Simulation summary

compound; system; theory; remark; result
O-vacancy defect near the interface between SiO2 and GaN(1-100); 5.4 Å from interface 1 in a-SiO2, coordinated by 2 Si; DFT-r2SCAN; "one site in one model; the same calculation in HSE06 missed its lab check"; Fermi level position above the GaN VBM where the stable charge state changes between +2 and 0 0.30 eV
an N vacancy with added O near the interface of Si3N4 on the polar faces of GaN; 1.4 Å into the amorphous Si3N4 from interface 2, the N face, (000-1), of GaN against Si3N4; DFT-HSE06; "one site in one model; one charge is only metastable; this method missed its lab check"; Fermi level position above the GaN VBM where the stable charge state changes between +1 and 0 3.68 eV
Ga dangling bond (backed by three N) with added NH2 near the interface of HfO2 on GaN(0001); 0.7 Å into the GaN from its (0001) gallium-face interface with HfO2 (interface 1); HISS; "one site in one model; a lower structure may be missing; the passivant also bonds to other atoms; its depth differs with its charge; the same calculation in HSE06 missed its lab check"; Fermi level position above the GaN VBM where the stable charge state changes between +2 and 0 1.14 eV
V_Ga near the Al2SiO5/GaN(0001) interface; GaN side of interface 1, the Ga-face (0001) of GaN facing Al2SiO5, 3.5 Å in, 4 N neighbours; HISS; "one site in one model; a metastable level in HSE06; the same calculation in HSE06 missed its lab check"; "Fermi level position above the GaN VBM where the stable charge state changes between 0 and -1 2.03 eV; Fermi level position above the GaN VBM where the stable charge state changes between -1 and -2 2.34 eV"